Simulation summary

CsSn2IrS6 [P-31m] was studied in DFT-PBE, where its formation energy from the elements equals -0.7 eV atom⁻¹.
B2K2O13S3 [C2, #5] was studied in DFT-r2SCAN, where its formation energy from the elements equals -1.9 eV atom⁻¹.
Al2B12Ca3Si2 [I4/mmm, #139] was studied in DFT-r2SCAN, where its formation energy from the elements equals -0.4 eV atom⁻¹.
Within DFT-r2SCAN, CaN4Nb2Zr [Pnnm, #58] is found to have a formation energy from the elements of -1.6 eV atom⁻¹.
Within r2SCAN+U, F2FeOTl [Imma, #74] is found to have a formation energy from the elements of -2.0 eV atom⁻¹.
B6Co2MnTa [Amm2, #38] was studied in DFT-r2SCAN, where its formation energy from the elements equals -0.4 eV atom⁻¹.
CoO7P2 [P2_1, #4] was studied in r2SCAN+U, where its formation energy from the elements equals -1.9 eV atom⁻¹.
Within DFT-r2SCAN, MoTi [Pm-3m, #221] is found to have a formation energy from the elements of 0.0 eV atom⁻¹.
Within r2SCAN+rVV10, F6SnZr [P2/c, #13] is found to have a formation energy from the elements of -3.5 eV atom⁻¹.
Within r2SCAN+rVV10, RaIBr [P-62m] is found to have a formation energy from the elements of -2.3 eV atom⁻¹.
Within DFT-r2SCAN, BaF4Zn [I4_1/a, #88] is found to have a formation energy from the elements of -3.4 eV atom⁻¹.
LiCaAlF6 [R3] was studied in DFT-HSE06, where its formation energy from the elements equals -3.7 eV atom⁻¹.